Task: estimate the r2SCAN result for Hf9Mo4Co (space group P63/mmc).
Answer: ⟨V_Bader⟩(Hf) 18.1 Å^3, ⟨V_Bader⟩(Mo) 22.1 Å^3 and ⟨V_Bader⟩(Co) 21.5 Å^3